Simulation summary

Q: What does PBEsol ΔSCF on HSE06 geometries give for an O atom (bonded to 2 Si at 1.62 to 1.64 Å with an angle of 167°; 5.4 Å from the defect's centre; 0.5 Å into the amorphous Si4O5N2 from the interface) at an N vacancy (charge 0; spin moment 1 μB; 1.6 Å into the amorphous Si4O5N2 from the interface) in a stack of Si(001)–Si4O5N2 interface (remark: atoms' shifts narrowly missed their lab check; one small model of the interface; the mean of any spin-split line; the carrier is trapped on other atoms nearby)?
A: The core-level O 1s binding-energy shift (relative to the mean line inside the amorphous Si4O5N2 without the defect) is -0.93 eV.

Q: What does rev-vdW-DF2 give for the reaction Al(iPr-amd)(C2H5)2* → Al(C2H5)2* + iPr-amd* on Al/Cu-terminated θ-CuAl2(101) (iPr-amd: N,N'-diisopropylacetamidinate) (remark: this method missed its lab check)?
A: The activation barrier from the adsorbed reactant is 0.14 eV and the energy of the transition state relative to the gas-phase reactant is -0.93 eV.

Q: What does r²SCAN ΔSCF give for H_i-Al_Si in 4H-silicon carbide [P6_3mc] (4H polytype, charge 0, on the Si site with 4 C at 1.88 to 1.89 Å, atom: C with 1 H at 1.10 Å and 3 Si at 1.88 to 1.89 Å, 1.1 Å from the defect) (remark: such values missed their lab check; it made C-H's shift too negative)?
A: The core-level C 1s binding-energy shift (relative to the same site in the perfect crystal) is 0.65 eV and the core-level C 1s binding-energy shift (relative to the mean over C's sites in the perfect crystal) is 0.68 eV.

Task: estimate the r²SCAN ΔSCF on r²SCAN+rVV10 geometries result for a C atom (bonded to H, N and C; one of 2 alike) of intact adsorbed pyridine on fluorinated m-HfO2(001) with 7.6 bridging F/nm² (coverage 0.95 per nm²) (remark: its lab check passed, but had no case like this; one of several forms of this termination; the surface is metastable, as it has a lower form).
Answer: core-level C 1s binding energy (from the vacuum level of the adsorbate-free surface, calibrated to one measured line) 291.73 eV

Task: estimate the DFT-HSE06 result for Ti_Al-Mg_Al in wurtzite aluminum nitride (charge +1, spin 1/2, about Cs symmetry, nucleus: Al with 4 N at 1.87 to 1.91 Å, 1.91 Å from the atom with the most spin) (remark: the isotropic part lacks core polarization).
Answer: principal ²⁷Al hyperfine value (smallest in size) -24.5 MHz, principal ²⁷Al hyperfine value (middle in size) -27.7 MHz and principal ²⁷Al hyperfine value (largest in size) -28.8 MHz

Q: What does HSE06 on r²SCAN geometries give for an O atom (bonded to 3 In and 1 Ga; 3.81 Å from the defect) at an O vacancy holding two H (charge 0; as two H on metals; the missing O was bonded to 2 In and 1 Ga; nearest metals Ga at 2.0 Å, In at 2.0 Å, In at 2.2 Å, Ga at 3.2 Å and Ga at 3.4 Å) in amorphous In-Ga-Zn-O (In:Ga:Zn = 3:2:1) (remark: such values missed their lab check; a learned potential made the glass)?
A: The quadrupole coupling C_Q of ¹⁷O is -2.06 MHz.

Q: What does DFT-PBEsol give for randomly distributed I_Rh substitutional defects in rhodium [Fm-3m] (2.9 per 100 lattice sites)?
A: The root-mean-square displacement of the atoms from their lattice sites is 0.05 Å and the largest principal strain against the perfect crystal at equal volume (in any cell, uncertain by up to 2 points) is 0.1 %.

Q: What does r²SCAN+rVV10 give for the reaction SiCl3* → SiCl2* + Cl* (decomposition of an adsorbed fragment; the group's Cl moves to a surface Ge atom that is bonded to its site, and its Si atom bonds to a surface Ge atom that is bonded to its site) at neighbouring atoms of two dimers in one row (Ge-SiCl3 and Ge-Cl) on Ge(001)-(2×1), bare except at the reaction site (2.56 nm² cell) (remark: a state with two lone dangling bonds may have a lower, spin-polarized form)?
A: The zero-point correction to the reaction energy is -0.01 eV.

Task: estimate the transition-state theory on RPBE with PBEsol's prefactor result for a lone Ag adatom on stepped Ti(0001) at the B step (triangular microfacet) (remark: the same calculation in r2SCAN+rVV10 missed its lab check on barriers).
Answer: rate per path of hopping along the step's foot (25 °C) 2.4e+09 s⁻¹, rate per path of hopping along the step's foot (100 °C) 8.5e+09 s⁻¹ and rate per path of hopping along the step's foot (250 °C) 3.5e+10 s⁻¹

Task: estimate the DFT-r2SCAN result for an O atom (bonded to 2 Ga and 1 Zn; 3.72 Å from the defect) at an O vacancy (charge +2; the missing O was bonded to 1 Ga and 3 Zn; nearest metals Zn at 2.2 Å, Zn at 2.4 Å, Zn at 2.8 Å, Ga at 2.9 Å and Ga at 3.1 Å) in amorphous oxide of Ga and Zn in the atomic ratio 1:5 (remark: not checked against measurements; a learned potential made the glass; includes a lasting rearrangement of the glass; without the cell's charged background, about 0.2 eV higher per unit of positive charge; with the core hole its sign may differ).
Answer: initial-state O 1s binding-energy shift (relative to its element's mean in the defect-free film) 0.09 eV and initial-state O 1s binding-energy shift (relative to the same atom without the defect) -0.09 eV

Task: estimate the PBE0-D3(BJ)/SMD//B3LYP-D4 with no outer waters result for the aqueous conversion of [Sn(C2H6O7P2)(OH)(H2O)]⁻ (distorted seesaw, singlet, ligand bound by 2 phosphoryl O, protonated at alcohol O and phosphoryl O ×2) to [Sn(C2H5O7P2)(H2O)2]⁻ (seesaw, singlet, ligand bound by 2 phosphoryl O, protonated at alcohol O and phosphoryl O) (balanced by liquid water; ligand, in any protonation state: 1-hydroxyethane-1,1-diphosphonate) (remark: not checked against measurements).
Answer: standard Gibbs energy change at 25 °C 4.3 kJ/mol

Q: What does optB88-vdW//rev-vdW-DF2 give for the splitting of surface-bound CH3CH2I into surface-bound CH2CH2I and H on the iridium (111) surface already carrying 1.9 ethylcyclopentadienyl ligands per square nanometer (1.61 nm² cell) (remark: the same calculation in rev-vdW-DF2 missed its lab check on clean surfaces' barriers; the clean surface's cell may differ in width; further bonds break past the saddle)?
A: The energy of the transition state less that on the clean surface, both relative to the gas is 0.25 eV.

Task: estimate the r²SCAN+rVV10 result for a loss peak (mostly the O-H stretch of OH bonded to Hf and Si) in the infrared difference spectrum (after less before, reacting groups only, field normal to the surface, 20 cm-1 line width) of the step O-Hf(OMe)3* → O-HfH(OMe)2* + H2C=O (earlier: Hf(OMe)4 monomer binds at O-H and loses OMe as MeOH) on SiO2(101) (α-cristobalite, 4.9 single silanols/nm²) (1.6 nm² cell) (remark: such values missed their lab check in r2SCAN+rVV10; the product may have lower forms).
Answer: harmonic wavenumber 3682 cm-1

Task: estimate the DFT-r2SCAN result for Ga replacing Al near the interface between an Al2O3 overlayer and GaN(0001) (0.9 Å into the amorphous Al2O3 from interface 2, the N face, (000-1), of GaN against Al2O3, at a site bonded to 1 N + 3 O) (remark: one site in one model; shallow levels aren't counted).
Answer: stable charge across the gap of GaN 0.00 e

Q: What does DFT-r2SCAN give for interstitial F at the coincidence interface of NiAl(110) with N-terminated wurtzite AlN(000-1) (one solute atom per 0.93 nm², matched at 8:11 surface cells, rotated by 12.4°, AlN strained by 3.7% and -2.7%) (remark: this method missed its lab check; an idealized interface, with no sites tried inside the AlN; a lower, rearranged form on a fracture surface isn't counted; the conductor would break within itself first)?
A: The Rice-Wang change in the work of separation per solute atom (negative if embrittling) (solute on the NiAl fracture surface) is -1.38 eV and the change in the work of separation per area (solute on the NiAl fracture surface) is -0.24 J/m².

Task: estimate the LAK on r²SCAN geometries result for a Ga atom (bonded to 4 O; 3.00 Å from the defect) at interstitial H (charge -1; as a hydroxyl; nearest metals Ga at 2.4 Å, In at 2.5 Å, In at 2.6 Å, Ga at 2.6 Å and Ga at 2.8 Å) in amorphous oxide of In and Ga in the atomic ratio 1:1 (remark: such values missed their lab check; a learned potential made the glass; it may ionize in a larger cell; metals trap two of the electrons, and in HSE06 such forms are almost never as stable as charge +1; includes a lasting rearrangement of the glass).
Answer: quadrupole coupling C_Q of ⁷¹Ga 25.8 MHz